{"compound": "Mg2TiSiN4", "space_group": "Pmn21", "system": "+1.5% biaxial strain in the (001) plane, other dimensions held", "method": "HSE06+BSE", "binding energy of the lowest Q = 0 exciton [eV]": 0.630, "refractive index n at 589 nm with electron-hole interaction": 2.423}
{"compound": "C9H8BrNS", "space_group": "P-1", "method": "HSE06+BSE", "binding energy of the lowest Q = 0 exciton [eV]": 2.167, "lowest bright exciton energy [eV]": 2.294}
{"compound": "AlCuO8W2", "space_group": "P-3m1", "method": "HSE06+BSE", "binding energy of the lowest Q = 0 exciton [eV]": 1.764, "lowest bright exciton energy [eV]": 2.954, "threshold energy for strong absorption (10 per micrometer) [eV]": 2.930}
{"compound": "HLuO", "space_group": "F-43m", "method": "HSE06+BSE", "remark": "doubtful", "binding energy of the lowest Q = 0 exciton [eV]": 0.423, "lowest bright exciton energy [eV]": 5.149, "refractive index n at 589 nm with electron-hole interaction": 2.329}
{"compound": "BaBiO6ScSr", "space_group": "R3", "method": "G0W0+BSE", "binding energy of the lowest Q = 0 exciton [eV]": 0.605, "refractive index n at 589 nm with electron-hole interaction": 2.155}
{"compound": "S (sulfur)", "space_group": "P3_221", "system": "under 1.5 GPa", "experimental value": "S (Fddd) at ambient pressure: refractive index 2.038 (native sulphur)", "method": "G0W0+BSE", "binding energy of the lowest Q = 0 exciton [eV]": 0.433, "refractive index n at 589 nm with electron-hole interaction": 2.751}
{"compound": "KO", "space_group": "Cmce", "method": "HSE06+BSE", "binding energy of the lowest Q = 0 exciton [eV]": 2.573, "lowest bright exciton energy [eV]": 3.161}
{"compound": "ordered In0.5Ga0.5F3", "space_group": "R-3", "method": "G0W0+BSE", "binding energy of the lowest Q = 0 exciton [eV]": 1.209, "lowest bright exciton energy [eV]": 7.452, "refractive index n at 589 nm with electron-hole interaction": 1.504}
{"compound": "ferroelectric lithium niobate", "space_group": "R3c", "system": "shear strain of +6.75% between the [0001] and [11-20] directions", "experimental value": "unstrained LiNbO3 (R3c): refractive index 2.29 (at 600 nm)", "method": "HSE06+BSE", "binding energy of the lowest Q = 0 exciton [eV]": 0.592, "refractive index n at 589 nm with electron-hole interaction": 2.338}
{"compound": "monoclinic aluminum niobate", "system": "shear strain of +4.5% between the [100] and [010] directions", "method": "HSE06+BSE", "binding energy of the lowest Q = 0 exciton [eV]": 1.093, "lowest bright exciton energy [eV]": 4.510, "refractive index n at 589 nm with electron-hole interaction": 2.077}
{"compound": "hcp Ar", "space_group": "P63/mmc", "experimental value": "Ar (solid, Fm-3m): exciton binding energy 2.36 eV (depends on the exciton model applied), refractive index 1.29 (at 488 nm, 60 K)", "method": "HSE06+BSE", "binding energy of the lowest Q = 0 exciton [eV]": 2.472, "lowest bright exciton energy [eV]": 7.727, "refractive index n at 589 nm with electron-hole interaction": 1.397}
{"compound": "Cl4KTl", "space_group": "I4_1/a", "method": "evGW+BSE", "binding energy of the lowest Q = 0 exciton [eV]": 1.644, "lowest bright exciton energy [eV]": 4.471, "refractive index n at 589 nm with electron-hole interaction": 1.686}